Q: What does r²SCAN give for Al2AsBP2 in No. 119 (+1% uniaxial strain along [100])?
A: The V/N is 18.2 Å³/atom.

Task: estimate the PBEsol+D3(BJ) result for AlIn4P2Sb3 in No. 160.
Answer: V/N 28.8 Å³/atom

Q: What does Stillinger-Weber (force field) give for Cd4HgSe5 (cadmium mercury selenide) in No. 160 (at 8 GPa)?
A: The V/N is 24.5 Å³/atom.

Q: What does HSE give for MgHgS2 in R-3m (at 4 GPa)?
A: The V/N is 22.4 Å³/atom.

Task: estimate the MACE-MPA-0 (machine-learned potential) result for NbWAl intermetallic in No. 42.
Answer: V/N 16.4 Å³/atom

Q: What does Stillinger-Weber (force field) give for HgSeTe2Zn2 in No. 44?
A: The V/N is 28.1 Å³/atom.

Task: estimate the HSE result for Mg5S4Se in No. 160.
Answer: V/N 23.4 Å³/atom

Q: What does LDA give for InPbCrF6 in P3?
A: The V/N is 13.7 Å³/atom.

Q: What does vdW-DF give for B3CW6 in No. 38?
A: The V/N is 12.0 Å³/atom.

Task: estimate the HSE result for InLuZn in P-62m.
Answer: V/N 21.6 Å³/atom

Q: What does GGA-PBEsol give for AgAl3As2Te2 in No. 115?
A: The V/N is 26.2 Å³/atom.

Task: estimate the r²SCAN result for Zr2AuZn intermetallic in No. 139.
Answer: V/N 18.9 Å³/atom

Task: estimate the OFR2 result for Mg5ZnO6 (magnesium zinc oxide) in No. 155 (+1% biaxial strain in the (0001) plane).
Answer: V/N 11.1 Å³/atom

Task: estimate the HSE result for Cu2CdSiS2Te2 in C2 (+1% uniaxial strain along [001]).
Answer: V/N 23.6 Å³/atom

Q: What does PET-OMat-S (machine-learned potential) give for In3GaBi4 intermetallic in No. 121?
A: The V/N is 38.7 Å³/atom.

Q: What does GGA-PBEsol give for KNaYScSe4 in P2/m?
A: The V/N is 25.6 Å³/atom.